Computed values

* SiH<sub>4</sub> on dried a-SiO<sub>2</sub>, free OH density 1.4 × 10¹⁴ cm⁻², with strained, exposed Si, undissociated, 0.69 molecules/nm²: RPA+rSE@PBEsol//r2SCAN+rVV10 (remark: not checked against measurements; one small patch, and a learned potential made the glass; the surface is metastable, as it has a lower form; at best metastable, as a reacted form is lower in r2SCAN+rVV10) adsorption energy, defined as E(adsorbate/surface) − E(surface) − E(free adsorbate) -0.26 eV